orthorhombic Cd₄Hg₄SSeTe₆ (Pmm2, orthorhombic) | DFT-PBE | energy of mixing from Cd8SSeTe6 and Hg8SSeTe6 in the Pmm2 structure 3.566 meV/atom
trigonal GaAlN₂ (P3m1, trigonal), under -2% of biaxial strain in the (0001) plane | PBE0@PBE | calculated widest gap near the Fermi level 4.971 eV | calculated gap between filled and empty levels 4.971 eV